Calculated properties

At the PW91 level, the scandium gallium aluminum oxide Sc<sub>2</sub>GaAlO<sub>6</sub> (R3) shows a formation energy referenced to the R3 phases of Sc<sub>3</sub>AlO<sub>6</sub> and Ga<sub>3</sub>AlO<sub>6</sub> of 9.221 meV/atom.